Calculated properties

SnPb2IF5 [Cm] by r2SCAN, of the electrons alone, at long wavelengths -> double refraction 0.175, n 2.108
stibioclaudetite (SbAsO3) [P2_1/c] by HSE06+D3, of the electrons alone, at long wavelengths -> double refraction 0.197, n 2.028
InRbTe2 [I4/mcm] by r2SCAN, of the electrons alone, at long wavelengths -> double refraction 0.431, n 2.536
ZnLiNaTe2 [I-4m2] by r2SCAN, of the electrons alone, at long wavelengths -> double refraction 0.044, n 2.466
Tl3NaSe4 [I422] by r2SCAN, of the electrons alone, at long wavelengths -> double refraction 0.428, n 3.154
LiSrP [P-6m2] by HSE06, of the electrons alone, at long wavelengths -> double refraction 0.238, n 2.620
CsN3 (cesium azide) [C2/m] by r2SCAN, of the electrons alone, at long wavelengths -> double refraction 0.368, n 1.655
Cs2GeO3 (cesium metagermanate) [Cmcm] by r2SCAN, of the electrons alone, at long wavelengths -> double refraction 0.041, n 1.713